## bixbyite In2O3 (space group Ia-3), vacant oxygen site paired with tin replacing indium (Vac_O–Sn_In), on In bonded to 6 O at 2.19 Å on average, magnetization 1 μB per cell at charge +2 and 0 μB per cell at charge +1
DFT (r2SCAN) results
remark: one charge is never the lowest (negative U); the pair isn't bound at some charges
mass-weighted displacement ΔQ between the charge states (+2/+1): 3.18 amu^½ Å
largest displacement of an atom between the charge states (+2/+1): 0.22 Å

## N2 adsorbed on Mo(110) precovered with 1.1 PhMe per nm², supercell area of 1.75 nm²
rev-vdW-DF2 results
remark: this method missed its lab check on clean surfaces
adsorption energy (negative if bound): -1.63 eV

## single Pd adatom at an A step (with a square microfacet) of Pt(111)
DFT (PBEsol) results
remark: the same calculation in r2SCAN+rVV10 missed its lab check on metal adatoms
adsorption energy at the step's foot, from the free atom (negative if bound): -4.443 eV

## 2H-MoS2 (space group P63/mmc), vacancy of S next to interstitial H, 2H polytype, at the measured lattice, charge +1, atom: S with 3 Mo at 2.39 to 2.41 Å, 4.0 Å from the defect
r2SCAN ΔSCF results
remark: such values missed their lab check, which had only other elements
initial-state part of the S 2p shift (relative to the perfect crystal): 0.51 eV

## quartz (O2Si) (space group P3_221), vacant oxygen site paired with magnesium replacing silicon (Vac_O–Mg_Si), M_tot = 0 μ_B at q = 0, M_tot = 1 μ_B at q = -1, metastable state at q = 0
DD-r2SCAN results
remark: it has rearranged away from the named sites; one vibration describes it poorly; such barriers missed their lab check, and real ones can be far lower
Marcus capture barrier (electron capture at charge 0): 0.31 eV
Marcus capture barrier (hole capture at charge -1): 0.77 eV

## 2nd intermediate of Si-O scission in SiO2 wet etching (etchant HF, water solvent, cluster model SiF3-OSi(OH)3), 6 further explicit waters, etchant at 1 mol/L, associative path; at this point: adduct
ωB97M-V/SMD//B3LYP-D4 results
Si-O Wiberg bond order (bond to the leaving group): 0.57
intrinsic atomic orbital charge on the central Si: 1.97 e
intrinsic atomic orbital charge on the leaving O: -1.04 e

## gas-phase dissociative electron attachment e⁻ + IrCp(NCMe) → Ir(NCMe)⁻ (rearranged) + Cp, NCMe: acetonitrile
ωB97M-V//ωB97X-D3(BJ) results
remark: not checked against measurements; a ground state's spin is unsure
thermochemical threshold energy at 0 K: 3.68 eV

## all-amorphous Al2O3-on-InGaZnO4 stack, Zn atom (bonded to 3 O at 1.85 to 1.99 Å; 3.9 Å from the defect's centre; 0.4 Å into the amorphous InGaZnO4 from the interface) at N on O's site with added H (charge +6; 3.7 Å into the amorphous InGaZnO4 from the interface) in a stack
HSE06 ΔSCF results
remark: atoms' shifts narrowly missed their lab check; one small model of the interface; includes a wider rearrangement of the stack; an unsure alignment; atoms move off their sites
core-level Zn 2p binding-energy shift (relative to the mean line inside the amorphous InGaZnO4 without the defect): 2.00 eV

## a-Ga-Zn-O (cation ratio Ga:Zn = 2:1), O atom (bonded to 3 Ga; 3.05 Å from the defect) at an O vacancy with one H 2.0 Å away (charge -1; as H on metal; the missing O was bonded to 2 Ga and 2 Zn; the metals nearest to the vacant site are Ga at 1.5 Å, Zn at 1.6 Å, Ga at 2.0 Å, Zn at 2.7 Å and Zn at 2.8 Å)
DFT (r2SCAN) results
remark: such values missed their lab check; a learned potential made the glass; metals trap two of the electrons
quadrupole coupling C_Q of ¹⁷O: 5.83 MHz
field-gradient asymmetry η: 0.29

## the reactant complex of the gas-phase protolysis Pt(MeCp)(CH3)(OH)2 + H2O → Pt(MeCp)(OH)3 + CH4, singlet
ωB97X-D3(BJ) results
H-C distance (bond that the reaction forms): 4.13 Å
H-C Mayer bond order (bond that the reaction forms): 0.00

## a free-standing (001) film of 6 cation layers cut from polar orthorhombic (Pca21) ZrO2, polar axis c, 1×2 cell, with 2 × (OH⁻ added on the positive face and H⁺ added on the negative face), doped with 1 Be for Zr and 1 O vacancy per 53 Å² cell, dopants in the outermost cation layer at the polarization's positive face
r2SCAN on r2SCAN+rVV10 geometries results
remark: not checked against measurements; includes a lasting rearrangement of the host; sensitive to the arrangement of H
change on doping in the vacuum-level step (polarization's positive face minus polarization's negative face): 0.20 eV

## m-O2Zr, niobium replacing zirconium paired with carbon replacing oxygen (Nb_Zr–C_O), energetically preferred configuration in each charge state
DFT (r2SCAN) results
remark: not checked against measurements
relaxation volume (charge +3, Fermi level at the valence band top): 0.1 Å³
relaxation volume (charge +3, Fermi level at the conduction band bottom): 0.4 Å³
slope of the formation energy with tensile biaxial strain in the (001) plane (charge +3, Fermi level at the valence band top): 24 meV/%
slope of the formation energy with tensile strain under uniaxial stress along [100] (charge +3, Fermi level at the valence band top): 36 meV/%

## a-Ga-Zn-O (cation ratio Ga:Zn = 5:1), Ga atom (bonded to 4 O; 3.83 Å from the defect) at interstitial H (charge +1; as a hydroxyl; nearest metals Ga at 2.3 Å, Ga at 2.4 Å, Ga at 2.6 Å, Zn at 2.6 Å and Ga at 3.1 Å)
DFT (r2SCAN) results
remark: not checked against measurements; a learned potential made the glass; without the cell's charged background, about 0.2 eV higher per unit of positive charge; with the core hole its sign may differ
initial-state Ga 1s binding-energy shift (relative to its element's mean in the defect-free film): 0.14 eV
initial-state Ga 1s binding-energy shift (relative to the same atom without the defect): 0.04 eV

## reactant complex for gas-phase abstraction from TiBr4 by GeH3 to give TiBr3 and GeH3Br, doublet state
ωB97M-V//ωB97X-D3(BJ) results
remark: not checked against measurements
enthalpy at 298 K relative to the separated reactants: -4.6 kJ/mol

## COOH(ads) → CO2(ads) + H(ads) on Al-terminated NiAl(100)
harmonic transition-state theory on optB88-vdW//rev-vdW-DF2 results
remark: the same calculation in rev-vdW-DF2 missed its lab check on barriers
log10 of the forward rate constant in s⁻¹ (200 °C): 6.2
log10 of the forward rate constant in s⁻¹ (300 °C): 7.3
log10 of the forward rate constant in s⁻¹ (400 °C): 8.1
log10 of the backward rate constant in s⁻¹ (300 °C, per site at unit coverages): -3.4

## fluorite CeO2, interstitial palladium atom (Pd_i)
DD-RSH-CAM results
remark: a lower state may be missing; less sure for a partly filled d or f shell; r2SCAN misplaces the host's 4f levels; this method missed its lab check
transition level above valence band (+4/+2): 1.59 eV
transition level below conduction band (+4/+2): 3.55 eV
transition level above valence band (+2/+1): 2.61 eV
transition level below conduction band (+2/+1): 2.53 eV
transition level above valence band (+1/0): 3.29 eV
transition level below conduction band (+1/0): 1.84 eV